Calculated properties

CoFeTiV (No. 216) by PBEsol => θD from elastic constants 449.4 K
Al5P3Sb2 (Imm2) by HSE06 => cell volume per atom 24 Å³ per atom
Ge2SrZn2 (No. 129) by PET-OMat-S (machine-learned potential) => heat of formation -0.4 eV/atom
MnAlSi (Pnma) by SCAN+rVV10 => calculated band gap 1.0 eV
Se6SnSr5 (No. 12) by PBEsol => heat of formation -1.8 eV/atom
Ag3AuIn(11-20) slab (No. 160), 10.4 Å thick film by LDA (remark: doubtful: it includes the strain energy of another functional's geometry) => surface energy per unit area 1.2 J m-2
BaCuSi (No. 198), neutral Si-on-Cu antisite defect (Si(Cu)), supercell of 24 atoms by r2SCAN+SOC => density of states N(E) averaged over approximately EF ± 0.4 eV 0.512 states/eV per atom
chalcopyrite ZnSiP2 (I-42d), Rh substituting for Zn, 1 in 8 by WC => calculated energy gap between occupied and unoccupied states 0.000 eV
Co3Ga4 (R-3m), Ir substituting for Co (11-fold site), 1 in 12 by LDA => density of states N(E) averaged over approximately EF ± 0.4 eV 0.694 states/eV per atom
Mo2Si6Ta (No. 21), neutral Mo vacancy (V(Mo)), supercell of 36 atoms by r2SCAN+SOC => density of states N(E) averaged over approximately EF ± 0.4 eV 0.291 states/eV per atom
MgCdSn2As4 (I-4) by HSE06 => calculated largest spacing between adjacent energy levels near the Fermi level 0.865 eV, calculated energy gap between occupied and unoccupied states 0.865 eV
CuSbTi(001) slab (No. 139), 13.4 Å thick film by LDA => work function 3.9 eV
CHf2Ni(001) slab (No. 63), 8.4 Å thick film by HSE06 => density of states N(E) averaged over approximately EF ± 0.2 eV 0.353 states/eV per atom
AuCo2Sc4, film, in (0001) orientation,, film thickness ~14 Å, plane indexed on the ordered lattice, Zr replacing the outermost Sc atoms by PBEsol => work function 2.8 eV
Mn2CoAl2B2 (Cmmm) by r2SCAN => calculated band gap 0.0 eV
RuSn4 (No. 68) by r2SCAN (remark: doubtful: this method may have relaxed the cell to another structure than the given one) => cell volume per atom 24 Å³ per atom
CoFe5Pt4(110) slab (No. 47), 4.3 Å thick film by vdW-DF2 => work function 5.2 eV
SSe2TeZn4 (No. 160), As replacing S (As(S)), 1 out of 4 by r2SCAN+D3(BJ) (remark: doubtful) => total spin magnetic moment of the cell 0.481 Bohr magnetons, largest local spin magnetic moment μ_spin 0.049 Bohr magnetons
B8Cr7Mo8Ni (No. 8) by PET-OMat-S (machine-learned potential) => K0 270 GPa
Ag7AlAuGeSb (No. 8) by PET-OMAD-S (machine-learned potential) => heat of formation 0.0 eV/atom
hexagonal InGaO3 (P63/mmc), Fe substituting for Ga, 1 in 6 by PBEsol => total spin magnetic moment of the cell 4.999 Bohr magnetons, largest local spin magnetic moment μ_spin 3.918 Bohr magnetons
hexagonal hafnium diboride(10-11) slab, 19.2 Å thick film by HSE03 => calculated band gap 0.0 eV [expt.: bulk HfB2 (P6/mmm): band gap = 0 eV (a metal, no gap)]
GaAl7N8 (Fmm2), neutral Ga-on-Al antisite (site 3 of 4), 64-atom cell, from the pure elements by LDA (remark: doubtful: it includes the strain energy of another functional's geometry) => formation enthalpy 2.4 eV
Co2Hf2Zn, film, in (010) orientation,, slab thickness of about 10 Å, surface indexed in the ordered cell by rev-vdW-DF2 => density of states N(E) averaged over approximately EF ± 0.2 eV 0.817 states/eV per atom